Sn2TiTe6 (P-31m) was studied in LDA, where its DOS near E_F (about ±0.4 eV) equals 0.804 states/eV per atom. Within SOGGA11, Pb substituting for Ag in RbAgZnSe2 (C2/m) (1 in 6) (remark: doubtful: the moment doesn't fit the electron count, so bands are partly filled on this k-mesh) is found to have a net μ_spin per cell of 0.695 Bohr magnetons and a highest spin moment of any atom of 0.147 Bohr magnetons.